Computed values

| compound | system | theory | remark | result |
|---|---|---|---|---|
| amorphous In-Ga-Zn oxide (In:Ga:Zn = 1:3:2) | Ga atom (bonded to 4 O; 3.61 Å from the defect) at an O vacancy holding one H (charge +1; as H on metal; the missing O was bonded to 1 In, 1 Ga and 2 Zn; nearest metals Ga at 1.8 Å, Zn at 1.9 Å, In at 2.4 Å, Zn at 2.6 Å and Ga at 3.6 Å) | HSE06 on r2SCAN geometries | such values missed their lab check; a learned potential made the glass | ⁷¹Ga quadrupole coupling C_Q (eQV_zz/h) 28.9 MHz |
| amorphous InGaZnO4 | Ga atom (bonded to 4 O; 3.70 Å from the defect) at interstitial H (charge -1; as H on metal; nearest metals Zn at 1.6 Å, Zn at 1.7 Å, In at 3.2 Å, In at 3.2 Å and Ga at 3.3 Å) | LAK on r2SCAN geometries | such values missed their lab check; a learned potential made the glass; usually not the lowest form at this charge | ⁷¹Ga quadrupole coupling C_Q (eQV_zz/h) 23.1 MHz |
| a-InGaZnO (In:Ga:Zn = 2:1:1) | Ga atom (bonded to 5 O; 2.42 Å from the defect) at an O vacancy (charge +2; the missing O was bonded to 2 In, 1 Ga and 1 Zn; nearest metals In at 2.1 Å, Zn at 2.4 Å, Ga at 2.4 Å, In at 2.7 Å and In at 3.5 Å) | LAK on r2SCAN geometries | such values missed their lab check; a learned potential made the glass; the structure isn't a minimum in HSE06 | ⁷¹Ga quadrupole coupling C_Q (eQV_zz/h) -20.1 MHz |
| a-In-Ga-O (cation ratio In:Ga = 1:2) | Ga atom (neighbours O at 1.83, 1.87 and 1.88 Å; H at 1.59 Å; nearest metal In at 2.87 Å; 1.59 Å from the defect) at an O vacancy holding one H (charge +1; as H on metal; the missing O was bonded to 1 In and 2 Ga; nearest metals Ga at 1.9 Å, Ga at 2.0 Å, In at 2.3 Å, In at 3.3 Å and Ga at 3.5 Å) | LAK on r2SCAN geometries | such values missed their lab check; a learned potential made the glass | ⁷¹Ga quadrupole coupling C_Q (eQV_zz/h) -21.3 MHz; quadrupolar asymmetry 0.44 |
| non-crystalline Ga$_{2}$O$_{3}$ | Ga atom (bonded to 6 O; to 5 O without the defect; 3.78 Å from the defect) at an O vacancy holding two H (charge 0; as two H on metals; the missing O was bonded to 3 Ga; nearest metals Ga at 1.7 Å, Ga at 1.9 Å, Ga at 2.1 Å, Ga at 2.9 Å and Ga at 3.2 Å) | HSE06 on r2SCAN geometries | such values missed their lab check; a learned potential made the glass | ⁷¹Ga quadrupole coupling C_Q (eQV_zz/h) 22.5 MHz |
| amorphous In-Ga-Zn oxide (In:Ga:Zn = 1:3:6) | Ga atom (neighbours O at 1.82, 1.89 and 1.90 Å; H at 1.55 Å; nearest metal Zn at 2.90 Å; 1.55 Å from the defect) at an O vacancy holding one H (charge +1; as H on metal; the missing O was bonded to 2 Ga and 1 Zn; nearest metals Ga at 1.8 Å, Zn at 2.3 Å, Ga at 2.3 Å, Zn at 3.1 Å and Ga at 3.1 Å) | r²SCAN | such values missed their lab check; a learned potential made the glass | ⁷¹Ga quadrupole coupling C_Q (eQV_zz/h) -25.6 MHz; quadrupolar asymmetry 0.38 |
| a-Ga-Zn-O (cation ratio Ga:Zn = 1:5) | Ga atom (bonded to 4 O; 3.80 Å from the defect) at an O vacancy (charge +2; the missing O was bonded to 4 Zn; nearest metals Zn at 2.4 Å, Zn at 2.5 Å, Zn at 2.5 Å, Zn at 2.7 Å and Zn at 3.6 Å) | r²SCAN | such values missed their lab check; a learned potential made the glass | ⁷¹Ga quadrupole coupling C_Q (eQV_zz/h) 30.0 MHz; quadrupolar asymmetry 0.64 |
| a-Ga-Zn-O (cation ratio Ga:Zn = 5:1) | Ga atom (bonded to 5 O; 3.90 Å from the defect) at interstitial H (charge -1; as H on metal; nearest metals Ga at 1.5 Å, Ga at 1.8 Å, Ga at 3.0 Å, Ga at 3.1 Å and Ga at 3.2 Å) | r²SCAN | such values missed their lab check; a learned potential made the glass; usually not the lowest form at this charge | ⁷¹Ga quadrupole coupling C_Q (eQV_zz/h) 13.4 MHz; quadrupolar asymmetry 0.57 |
| a-In-Ga-O (cation ratio In:Ga = 1:1) | Ga atom (bonded to 4 O at 1.81 to 1.85 Å), undefected host, quenched structure no. 3 | LAK on r2SCAN geometries | such values missed their lab check; a learned potential made the glass; the sign means little, as η is near 1 | ⁷¹Ga quadrupole coupling C_Q (eQV_zz/h) -5.7 MHz |
| a-InGaZnO (In:Ga:Zn = 2:2:1) | Ga atom (bonded to 4 O at 1.80 to 1.88 Å), undefected host, quenched structure no. 8 | r²SCAN | such values missed their lab check; a learned potential made the glass | ⁷¹Ga quadrupole coupling C_Q (eQV_zz/h) -16.4 MHz; quadrupolar asymmetry 0.64 |
| a-Ga-Zn-O (cation ratio Ga:Zn = 1:1) | Ga atom (bonded to 4 O; 3.64 Å from the defect) at an O vacancy holding one H (charge -1; as H on metal; the missing O was bonded to 2 Ga and 2 Zn; nearest metals Ga at 1.3 Å, Zn at 1.8 Å, Zn at 2.1 Å, Zn at 3.2 Å and Zn at 3.4 Å) | LAK on r2SCAN geometries | such values missed their lab check; a learned potential made the glass; metals trap two of the electrons, and in HSE06 such forms are almost never as stable as charge +1 | ⁷¹Ga quadrupole coupling C_Q (eQV_zz/h) -17.1 MHz |
| a-InGaZnO (In:Ga:Zn = 2:1:2) | Ga atom (bonded to 4 O; 3.34 Å from the defect) at an O vacancy holding one H (charge +1; as H on metal; the missing O was bonded to 3 In; nearest metals In at 2.1 Å, In at 2.1 Å, In at 2.6 Å, In at 3.3 Å and Zn at 3.5 Å) | HSE06 on r2SCAN geometries | such values missed their lab check; a learned potential made the glass | ⁷¹Ga quadrupole coupling C_Q (eQV_zz/h) -19.5 MHz |
| a-Ga-Zn-O (cation ratio Ga:Zn = 2:1) | Ga atom (bonded to 4 O at 1.83 to 1.90 Å) (the highest in coupling of 3 such), undefected host, quenched structure no. 1 | LAK on r2SCAN geometries | such values missed their lab check; a learned potential made the glass | ⁷¹Ga quadrupole coupling C_Q (eQV_zz/h) 9.6 MHz |
| a-In-Ga-O (cation ratio In:Ga = 3:1) | Ga atom (bonded to 5 O at 1.83 to 2.21 Å), undefected host, quenched structure no. 4 | HSE06 on r2SCAN geometries | such values missed their lab check; a learned potential made the glass | ⁷¹Ga quadrupole coupling C_Q (eQV_zz/h) -20.0 MHz |
| a-InGaZnO (In:Ga:Zn = 5:1:3) | Ga atom (with a share of the trapped electrons; neighbours O at 1.87, 1.88 and 1.95 Å; nearest metal Zn at 2.72 Å; 1.56 Å from the defect) at an O vacancy (charge 0; the missing O was bonded to 1 Ga and 2 Zn; nearest metals Ga at 1.6 Å, Zn at 1.7 Å, Zn at 1.8 Å, In at 3.0 Å and Ga at 3.4 Å) | HSE06 on r2SCAN geometries | such values missed their lab check; a learned potential made the glass | ⁷¹Ga quadrupole coupling C_Q (eQV_zz/h) 14.9 MHz; quadrupolar asymmetry 0.15 |
| a-InGaZnO (In:Ga:Zn = 3:2:1) | Ga atom (bonded to 4 O; 3.21 Å from the defect) at interstitial H (charge -1; as H on metal; nearest metals Ga at 1.6 Å, In at 2.5 Å, In at 2.7 Å, Ga at 3.2 Å and Ga at 3.3 Å) | HSE06 on r2SCAN geometries | such values missed their lab check; a learned potential made the glass; usually not the lowest form at this charge; includes a lasting rearrangement of the glass | ⁷¹Ga quadrupole coupling C_Q (eQV_zz/h) -19.0 MHz |